Calculated properties

| crystal | theory | remark | energy of adsorption from the free atom (negative for stable adsorption) [eV] |
|---|---|---|---|
| one adsorbed P atom on an Nb(110) substrate | GGA-PBEsol | not checked against measurements | -5.958 |
| adsorbed Ta monomer on Mo(110) stretched biaxially by 1.5% | GGA-PBEsol | the same calculation in r2SCAN+rVV10 missed its lab check on metal adatoms | -7.739 |
| single Co adatom on the Al(111) surface whose outermost layer is one-quarter Ag | GGA-PBEsol | the same calculation in r2SCAN+rVV10 missed its lab check on metal adatoms; the adatom is metastable, as it's lower once it enters or rearranges the surface; functionals disagree on its spin; the added element's arrangement is assumed | -4.169 |
| a single W adatom on Cu(111) with Sn in a quarter of its top layer | r²SCAN+rVV10 | this method missed its lab check on metal adatoms; the adatom is metastable, as it's lower once it enters or rearranges the surface; functionals disagree on its spin; the added element's arrangement is assumed | -3.630 |